First-principles data

tetragonal Fe$_{3}$B$_{2}$ [P4/mbm, #127] by DFT-r2SCAN => B$_{0}$ 233 GPa
Y2CoSe2F4 [P-3m1] by r2SCAN+rVV10 => crystal density 5.79 g/cm³, decomposition energy ΔE$_{d}$ (compound minus competing phases) 76 meV/atom, cohesive energy (E$_{coh}$) 5.60 eV atom⁻¹
BaHf5Sn3 [P4/mmm] by DFT-r2SCAN (remark: the magnetic order is undecided) => total magnetic moment per atom 0.11 Bohr magnetons per atom
orthorhombic BaSnRuO$_{5}$ [Pbam, #55] by DFT-HSE06 => computed minimum vertical gap between the valence and conduction bands 1.95 eV, crystal density 6.39 g/cm³
orthorhombic MgScSbO$_{5}$ [Cmc2$_{1}$, #36] by DFT-r2SCAN => crystal density 4.42 g/cm³, decomposition energy ΔE$_{d}$ (compound minus competing phases) 37 meV/atom, cohesive energy (E$_{coh}$) 5.46 eV atom⁻¹
rhombohedral Ca$_{3}$IrO$_{6}$ [R$\bar{3}$, #148] by DFT-r2SCAN => volume 13.8 Å3/atom
orthorhombic AlHf$_{2}$O$_{3}$ [Amm2, #38] by DFT-r2SCAN => total magnetic moment per atom 0.00 Bohr magnetons per atom
tetragonal MnGa$_{3}$As$_{4}$ [I$\bar{4}$2m, #121] by DFT-r2SCAN => computed energy band gap 0.00 eV
Bi2ZnZrO6 [Cc] by r2SCAN+rVV10 => total magnetic moment per atom 0.00 Bohr magnetons per atom
cubic Pt$_{3}$S$_{2}$ [I2$_{1}$3, #199] by r2SCAN+rVV10 => volume 23.3 Å3/atom
cubic LaMo$_{4}$Sb$_{12}$ [Im$\bar{3}$, #204] by DFT-r2SCAN => volume 26.8 Å3/atom
YCr [Pbcm] by DFT-r2SCAN (remark: the magnetic order is undecided) => total magnetic moment per atom 0.32 Bohr magnetons per atom
orthorhombic CeYPaO$_{6}$ [Imm2, #44] by DFT-r2SCAN => modulus of rigidity (G) 85 GPa, elastic modulus (E) 225 GPa
MgMnO3 [R-3] by r2SCAN+U => crystal density 4.37 g/cm³, decomposition energy ΔE$_{d}$ (compound minus competing phases) -5 meV/atom
trigonal SnV$_{2}$O$_{6}$ [P321, #150] by DFT-r2SCAN => E$_{form}$ -2.26 eV atom⁻¹
orthorhombic MgNi$_{4}$S$_{5}$ [Amm2, #38] by r2SCAN+rVV10 => volume 15.1 Å3/atom